Simulation summary

crystal & space group & system & theory & remark & net spin on the atom (in its Voronoi cell) [electrons] \\
\hline
diamond cubic Si & Fd-3m & Al on Si's site next to In on Si's site, charge -1, spin 1/2, about C3v symmetry, nucleus: Si with 3 Si at 2.33 to 2.34 Å and 1 In at 2.52 Å, 4.17 Å from the atom with the most spin, mean of 3 alike & PBEsol on HSE06 geometries & - & 0.033 \\
4H-SiC & - & titanium interstitial, 4H polytype, charge +3, spin 1/2, about Cs symmetry, nucleus: Ti with 6 C at 1.96 to 2.42 Å and 6 Si at 2.23 to 2.54 Å, part of the defect and with the most spin & PBEsol on HSE06 geometries & a mean over unlike nuclei or directions & 0.528 \\
monoclinic HfO2 & P21/c & Co on Hf's site, charge +2, spin 3/2, about C1 symmetry, nucleus: Hf with 7 O at 2.02 to 2.30 Å, 3.85 Å from the atom with the most spin & DD-PBE0 on HSE06 geometries & a lower, rearranged state exists; the ground state is unsure & -0.019 \\
beta-Si$_3$N$_4$ & P6$_3$/m, #176 & silicon-on-nitrogen antisite neighboring a nitrogen vacancy, charge -3, spin 1/2, on the N site with 3 Si at a mean 1.74 Å and the N site with 3 Si at a mean 1.74 Å, about C1 symmetry, nucleus: Si with 3 N at 1.75 to 1.80 Å and 1 Si at 2.18 Å, 5.21 Å from the atom with the most spin & PBEsol on HSE06 geometries & - & 0.017 \\
alpha-quartz SiO$_2$ & - & substitutional iron impurity at the silicon site, charge +1, spin 3/2, about C2 symmetry, nucleus: Si with 4 O at 1.59 to 1.66 Å, 3.21 Å from the atom with the most spin, mean of 2 alike & PBEsol on HSE06 geometries & - & 0.017 \\